| crystal | system | theory | remark | Bader charge transfer from defect to electrode, in electrons gained by the electrode |
|---|---|---|---|---|
| an O vacancy in a stack of orthorhombic Hf0.5Zr0.5O2 between TiN(111) electrodes with 5.6 more O per nm² | 3.9 Å from the electrode's outer plane at interface 1, in the orthorhombic Hf0.5Zr0.5O2, at a site bonded to 2 Hf + 1 Zr, 6.3×10¹³ per cm² | LAK | one site in one model | -0.39 |